DFT results

With HSE06, we obtain for orthorhombic Li₂PbGeS₃Se (Cmm2) (Cm order with 44% unlike pairs) a density ρ of 4.424 g/cm^3, a ⟨dNN⟩ of 2.396 angstrom, a cell length a of 9.198 angstrom, a unit-cell parameter b of 9.251 angstrom and a c lattice constant of 8.272 angstrom.
Calculations on triclinic V₂Pt₂S₆TeSe (P1) (spins alternating (001) planes) with r²SCAN+D3(BJ) yield a density ρ of 6.266 g/cm^3 and a ⟨dNN⟩ of 2.361 angstrom.
With r2SCAN, we obtain for monoclinic Ag₂InSeS₂ (Cc) a density ρ of 5.256 g/cm^3, a ⟨dNN⟩ of 2.493 angstrom, a cell length a of 7.190 angstrom, a unit-cell parameter b of 12.53 angstrom, a c lattice constant of 7.101 angstrom and a conventional unit-cell parameter β of 110.6 °.
Calculations on monoclinic ordered Sc₀.₅Al₀.₅N (C2/m) with r2SCAN yield a density ρ of 4.168 g/cm^3, a ⟨dNN⟩ of 2.095 angstrom, a cell length a of 10.06 angstrom, a unit-cell parameter b of 3.032 angstrom, a c lattice constant of 5.292 angstrom and a conventional unit-cell parameter β of 99.58 °.
With r2SCAN, we obtain for tetragonal Hf₂PdAs₄ (hafnium palladium arsenide) (P4̄m2) a density ρ of 9.739 g/cm^3, a ⟨dNN⟩ of 2.615 angstrom, a cell length a of 3.756 angstrom, a c lattice constant of 9.224 angstrom and a ⟨dNN⟩ (Pd site, 4-fold coordination) of 2.467 angstrom.
Calculations on orthorhombic Ga₂SiSe (Aem2) with r2SCAN yield a density ρ of 4.412 g/cm^3, a ⟨dNN⟩ of 2.407 angstrom, a cell length a of 8.079 angstrom, a unit-cell parameter b of 8.087 angstrom and a c lattice constant of 11.36 angstrom.
With r2SCAN, we obtain for rhombohedral Ir-Cu-Al compound Ir₃CuAl₃ (R3m) a density ρ of 12.13 g/cm^3, a ⟨dNN⟩ of 2.591 angstrom, a cell length a of 2.778 angstrom, a c lattice constant of 44.31 angstrom and a ⟨dNN⟩ (Ir site, 12-fold coordination) of 2.733 angstrom.
With PBEsol, we obtain for K2AlGaS4 (C2) a density ρ of 2.102 g/cm^3, a ⟨dNN⟩ of 2.475 angstrom, a cell length a of 11.91 angstrom, a unit-cell parameter b of 7.006 angstrom, a c lattice constant of 5.909 angstrom and a conventional unit-cell parameter β of 103.7 °.